Simulation summary

1. amorphous InGaZnO₄ (a-InGaZnO₄), O atom (bonded to 2 Ga; to 3 Ga without the defect; 1.71 Å from the defect) at interstitial H (charge -1; as a hydroxyl; nearest metals Zn at 2.3 Å, Ga at 2.3 Å, Ga at 2.5 Å, Ga at 2.6 Å and Zn at 2.9 Å): DFT (r2SCAN) (remark: such values missed their lab check; a learned potential made the glass; it may ionize in a larger cell; metals trap two of the electrons, and in HSE06 such forms are almost never as stable as charge +1) quadrupole coupling C_Q of ¹⁷O -4.53 MHz, field-gradient asymmetry η 0.88